DFT results

crystal & space group & method & reflectance (450 nm) [%] & reflectance (550 nm) [%] & reflectance (633 nm) [%] & reflectance (650 nm) [%] \\
\hline
Y$_{4}$Pt$_{3}$Au & Pmm2 & r²SCAN & 44 & 41 & 45 & 48 \\
La$_{5}$GeSe$_{4}$ & I4/m & r2SCAN+rVV10 & 24 & 25 & 27 & 28 \\
Sr$_{2}$Pt$_{4}$AuSb$_{3}$ & P-4m2 & r²SCAN & 48 & 53 & 49 & 48 \\
Hf2MoIr & Fm-3m & r²SCAN & 47 & 50 & 54 & 54 \\
Sr$_{5}$Mg$_{4}$Ag & P4/mmm & r²SCAN & 59 & 55 & 47 & 46 \\
Zr$_{2}$Mo & Cmcm & r²SCAN & 53 & 53 & 56 & 56 \\
PdPt$_{4}$Ag$_{4}$ & I4/mmm & r²SCAN & 57 & 61 & 64 & 64 \\
NdOs2B2 & Fddd & r²SCAN & 43 & 52 & 54 & 54 \\
InSn$_{2}$Bi & P4/mmm & r2SCAN+rVV10 & 83 & 78 & 81 & 82 \\
Y2GeP & Cmcm & r²SCAN & 42 & 36 & 37 & 38 \\
GaHf$_{4}$S$_{8}$ & R-3m & r²SCAN & 34 & 26 & 23 & 23 \\
Y2PdSn3 & Cm & r²SCAN & 53 & 56 & 54 & 53 \\
Sb$_{2}$Po$_{2}$Se & R-3m & r2SCAN+rVV10 & 73 & 72 & 72 & 71 \\
CaLaNiZn & Amm2 & r²SCAN & 54 & 58 & 60 & 59 \\
Heusler InAg2Dy & - & r²SCAN & 50 & 60 & 55 & 54 \\
LaW$_{4}$O$_{12}$ & Im-3m & r2SCAN+U & 3 & 18 & 80 & 83 \\